DFT (r2SCAN) run on o-HfO2 [Pca21], O–H complex (O_i–H_i), charge state -3, C1 symmetry finished: bond length H-Hf (the shortest at the defect, 96-site cell, one k-point) = 1.913 Å, mean distance from O to 3 Hf neighbours (for the defect's O, 96-site cell, one k-point) = 2.065 Å, net spin moment = 0 μB